formula, space group, system, method, remark, result
baddeleyite-type HfO2, -, Sr substituting for Hf paired with Ba substituting for Hf (Sr_Hf–Ba_Hf), r²SCAN, the host may rearrange around Ba_Hf(0), binding energy of the complex (positive if bound) for (Ba_Hf-Sr_Hf)^{-2} formed from Ba_Hf^{0} + Sr_Hf^{-2} 0.83 eV
HfZrO4, Pc, "Sr on Hf's site next to Y on Zr's site, an ordered alloy", HSE06, the host may rearrange around Sr_Hf–Y_Zr(+1); the host may rearrange around Sr_Hf(+2); the host may rearrange around Y_Zr(+1), binding energy of the complex (positive if bound) for Fermi level at the host's own trapped hole's level -0.01 eV
monoclinic ZrO2, #14, Sr substituting for Zr paired with Mg substituting for Zr (Sr_Zr–Mg_Zr), r²SCAN, the host may rearrange around Mg_Zr–Sr_Zr(0); the host may rearrange around Sr_Zr(0), binding energy of the complex (positive if bound) for (Mg_Zr-Sr_Zr)^{0} formed from Mg_Zr^{0} + Sr_Zr^{0} 0.95 eV
InGaZnO4, #10, "vacant Ga site paired with Sn substituting for Ga (Va_Ga–Sn_Ga), chemically ordered alloy", HSE06, v_Ga can rearrange into a lower defect, binding energy of the complex (positive if bound) for (Sn_Ga-Va_Ga)^{-2} formed from Sn_Ga^{+1} + Va_Ga^{-3} 1.43 eV